Calculated properties

Formula, Space group, System, Functional, Remark, Result
bare monoclinic ZrO2(-111), -, "ordered monolayer of the amine C18H39N (R-NH2 → RNH2*, R = octadecyl)", optB88-vdW on rev-vdW-DF2 geometries, "not checked against measurements; a small difference, which magnifies errors", "incremental reaction energy per added molecule (2.25 → 4.51 nm⁻², negative if exothermic) -2.7 eV"
"yttrium-doped Hf₀.₅Zr₀.₅O₂ in the polar Pca2_1 phase, Y on 6.25% of cation sites with compensating V_O on 1.56% of O sites", -, "(111) film at -1% biaxial strain, one quasi-random Hf15Zr15Y2O63 cell, uniform polarization reversal with the polar and spacer layers swapping roles", DFT-LDA, not checked against measurements, polarization switching barrier 43.2 meV per formula unit; end-point energy difference of the switching path (final minus initial) at fixed dopant arrangement 20.0 meV per formula unit; half of the polarisation reversal 2P_s along the c-axis 52.8 μC/cm²
amorphous SiO2 with 4.1 OH per nm², -, "etch step (*O)2SiF(OH) + HF(g) + HF(g) → (*O)SiF2(OH) + *OH + HF(g) (HF breaking the Si-O back bond, with a second HF as the proton's relay), at a site where one Si atom starts bonded to F at 1.59, O at 1.59, O at 1.61, O at 1.63 Å, 1.45 nm² cell", r2SCAN+rVV10, "this method missed its lab check on barriers; one patch of a glass that a learned potential made; one site of one small amorphous model; the reference surface relaxed to a lower form; the surface is metastable, as it has a lower form", intrinsic barrier from the adsorbed state 0.82 eV; ETS − E_separated reactants -0.44 eV; transition-state energy relative to the adsorbed products 0.64 eV
a-InGaZnO₄ at a low density of 5.53 g/cm³, -, "O atom (neighbours Ga at 1.83 Å (which has 4 O), Zn at 2.02 Å (4 O), In at 2.11 Å (5 O); 2.98 Å from the defect) at interstitial H (charge -1; as H on metal; nearest metals Ga at 1.5 Å, Ga at 2.5 Å, Zn at 2.8 Å, Ga at 3.3 Å and Ga at 3.4 Å)", HSE06 on r2SCAN geometries, such values missed their lab check; a learned potential made the glass; usually not the lowest form at this charge; includes a lasting rearrangement of the glass, ¹⁷O C_Q 2.95 MHz; EFG asymmetry parameter η 0.41
gaseous HfCl2Br⁺, -, "singlet, cation of: bromodichlorohafnium", ωB97X-D3(BJ), -, distance from central Hf to ligand Cl 2.255 Å; interatomic distance d(Hf-Br) 2.394 Å; θ(Br–Hf–Cl) 111 deg; Cl–Hf–Cl angle 111 deg
2-atom Rh cluster on bare C54-TiSi2(001), -, "lowest form found, including any reaction with the surface", DFT (PBEsol), "the same calculation in r2SCAN+rVV10 missed its lab check; may include a change of the surface itself; it reacts with the surface, and a lower structure may well be missing; the thin slab distorts; the surface is metastable, as it has a lower form", "−E_form per atom of the adsorbed cluster, relative to isolated adatoms (positive = stable) -0.55 eV"
bixbyite In₂O₃, -, "Hg_In, in its lowest form at each charge", DFT (r2SCAN), not checked against measurements, "minimum eigenvalue of the elastic dipole tensor P(q = +1), electron chemical potential at the VBM (positive for a defect that expands the host) -0.5 eV; middle principal elastic dipole moment at charge +1, Fermi level at VBM (sign convention: positive expands the crystal) 4.6 eV; largest elastic dipole eigenvalue at charge +1, Fermi energy at the valence-band maximum (positive if the lattice expands) 8.2 eV"
reaction Ru(EtCp)(dmpd)* → Ru(dmpd)* + (EtCp)* on Ru(0001) precovered with 5.0 H per nm², -, "1.59 nm² cell, dmpd: 2,4-dimethylpentadienyl", harmonic transition-state theory on r2SCAN+rVV10//rev-vdW-DF2, "the same calculation in rev-vdW-DF2 missed its lab check on clean surfaces' barriers; the search may have missed a lower arrangement of the layer; any barrier to entering the layer is left out; DFT didn't follow the whole path; the saddle is mainly another motion than the bond's breaking; may be too fast, as any rise to the separated fragments isn't counted", "log10 of the reactive uptake coefficient at 300 °C, excluding site blocking by the layer 0.0"
gas-phase protolysis Ni(CH2CHCH2)Cp + HCOOH → Ni(CH2CHCH2)(HCOO) + CpH, -, -, ωB97M-V//ωB97X-D3(BJ), -, Eckart-barrier tunneling enhancement factor at the highest saddle point at 100 °C 4.5; Eckart-barrier tunneling enhancement factor at the highest saddle point at 200 °C 2.5; Eckart-barrier tunneling enhancement factor at the highest saddle point at 300 °C 1.8; Eckart-barrier tunneling enhancement factor at the highest saddle point at 400 °C 1.6
gas-phase addition of H₂O to MoOF₄ to form Mo(OH)₂F₄, -, -, ωB97X-D3(BJ), -, "q_Hirshfeld(Mo) in the first reactant 1.13 e; length of the hydrogen–oxygen bond that reacts in the second reactant 0.96 Å; H-O Mayer BO (reacting bond, reactant 2) 1.00"
amorphous In-Ga-Zn oxide (In:Ga:Zn = 4:2:3), -, "O atom (bonded to 2 In and 1 Zn at 1.87 to 2.14 Å), defect-free, quenched sample 3", HSE06 on r2SCAN geometries, such values missed their lab check; a learned potential made the glass, ¹⁷O C_Q 5.82 MHz
"atomic F adsorbed on 4H-SiC(0001), with one H on each top Si atom", -, coverage 1.02 per nm², RPBE-D3//r2SCAN+rVV10, "not checked against measurements; at best metastable, as a reacted form is lower in r2SCAN+rVV10; a bond of the surface opens", ΔE_ads (negative means binding) -1.91 eV; adsorption energy relative to ½ F₂ -0.93 eV
bare TiN(100), -, "trichloro(cyclopentadienyl)hafnium adsorbed, 1.16 nm² cell", transition-state theory on rev-vdW-DF2//r2SCAN+rVV10, not checked against measurements, "Arrhenius activation energy Ea,des for desorption of the intact molecule, T = 250 °C 2.14 eV; decadic logarithm of the molecular desorption rate constant in s⁻¹ at 150 °C -6.1; decadic logarithm of the molecular desorption rate constant in s⁻¹ at 250 °C -1.2; decadic logarithm of the molecular desorption rate constant in s⁻¹ at 350 °C 2.1; decadic logarithm of the molecular desorption rate constant in s⁻¹ at 450 °C 4.5"
HfO2, P42/nmc, "interstitial C, in the growth that favours it most, with chemical potentials relative to the elements of 0 eV for C", r2SCAN with HSE06 band edges, a lower state may be missing; not checked against measurements, defect formation energy at the valence band maximum (q = +4) -8.45 eV; defect formation energy at the valence band maximum (q = +3) -4.05 eV; defect formation energy at the valence band maximum (q = +2) -1.62 eV; defect formation energy at the valence band maximum (q = +1) 2.60 eV; defect formation energy at the valence band maximum (q = 0) 6.29 eV; defect formation energy with EF halfway between the VBM and CBM 4.28 eV
diamond cubic Si, -, "V_Si-C_Si associate, charge +1, spin 1/2, about C3v symmetry, nucleus: Si with 4 Si at 2.35 to 2.41 Å, 3.75 Å from the atom with the most spin, mean of 6 alike", r2SCAN on HSE06 geometries, sensitive to the k-mesh; the isotropic part lacks core polarization, ²⁹Si a_iso -7.76 MHz; anisotropic HF interaction constant b for ²⁹Si (defined by A∥ = a + 2b) -1.52 MHz
antipolar orthorhombic (Pbca) ZrO2 with Ni on 9.38% of the cation sites and compensating vacancies on 4.69% of the O sites, -, "stress-free, one quasi-random Zr29Ni3O61 cell", DFT (r2SCAN), not checked against measurements, shortest pseudocubic lattice parameter 5.063 Å; intermediate edge length of the pseudocubic cell 5.133 Å; largest pseudocubic lattice parameter 5.203 Å